Task: estimate the RPBE on rescaled rev-vdW-DF2 geometries result for Br_Al in Al3Sc(111) (Al/Sc-terminated, site depth 2.5 Å) (remark: the same calculation in rev-vdW-DF2 missed its lab check on pure metals; metastable, as the impurity lies over 1 eV lower away from the site).
Answer: formation energy of substitutional Br on the Al site relative to HBr(g) − 1/2 H2(g) and Al(s) 1.86 eV and segregation energy relative to the equivalent site 4.9 Å below the surface (negative if this site is favored) -0.34 eV